Simulation summary

Crystal & Symmetry & System & Method & Remark & Result \\
\hline
wurtzite Ge$_{0.5}$Si$_{0.5}$ & P6$_{3}$mc & temperature: 300 & Boltzmann equation in the hybrid HSE06 & - & Tr(κ$_{ph}$)/3 at room temperature at the HSE06 level 112.9 W/m-K; lattice thermal conductivity along the least conductive direction at room temperature (BTE, HSE06) 101.52 W/m-K; HSE06 Boltzmann-transport lattice thermal conductivity anisotropy (highest/lowest direction) at room temperature 1.17; mode-averaged relative phonon linewidth ⟨Γ/ω⟩ (HSE06 + BTE, 300 K) 0.15 %; HSE06 BTE fraction of phonon thermal conductivity arising from intermode tunneling at room temperature 0.03 % \\
tetragonal dimolybdenum boride & I4/mcm & (112) surface & DFT-r2SCAN & - & electron work function 3.87 eV \\
WNdN$_{3}$ & Pna2$_{1}$ & - & DFT-HSE06 & 4f levels left out & calculated E$_{g}$^dir 1.79 eV \\
Sn$_{3}$PbAs$_{4}$ & Cmmm & - & DFT-r2SCAN & - & rigidity modulus 40 GPa; Young's modulus E 101 GPa \\
In$_{2}$GeTe & I$\bar{4}$2d & - & DFT-HSE06 & - & calculated E$_{g}$^dir 0.50 eV; calculated fundamental gap including spin–orbit effects 0.31 eV \\
Mn$_{2}$B$_{2}$H & I4$_{1}$/amd & (107) surface & DFT-r2SCAN & - & E$_{surf}$ 1.26 J/m² \\
Ta2O3N & Pn-3m & - & DFT-PBEsol & - & formation energy from the elements -2.05 eV per atom \\
cinnabar mercury(II) telluride & P3$_{1}$21 & temperature: 300, bands: hse06, carriers: holes, doping: 19 & AMSET without the carriers' screening of phonons (r2SCAN's bands fitted to HSE06's, with spin-orbit coupling) & - & Seebeck coefficient calculated with AMSET at room temperature and a hole concentration of 10¹⁹ cm⁻³ 368 μV K⁻¹; peak thermoelectric power factor (PF) for holes calculated with AMSET at room temperature 6.9 μW/(cm K²); maximum p-type power factor along the best axis at room temperature from AMSET 7.7 μW/(cm K²); p-type power factor anisotropy at room temperature (AMSET, best-axis peak over worst-axis value at the same doping) 1.5; figure of merit zT at room temperature and optimal hole doping, using an assumed value of κ$_{l}$ 0.18 \\